DFT results

When Si0.5Ge0.5(100)-(2×1) with one H per dimer atom, after F substitution of 4.9 H per nm² (1.23 nm^2 surface supercell) is calculated with r2SCAN+rVV10 (remark: a rebuilt layer, which a real surface needn't reach; from a provisional projection; one random arrangement of the alloy), the mean back-bond ICOHP before the modification step for surface silicon that takes up 1 added F (only bonds to germanium and silicon that remain intact) is -5.34 eV and the post-modification mean ICOHP of intact back-bonds to Ge and Si at surface Si sites with 1 added F is -5.09 eV.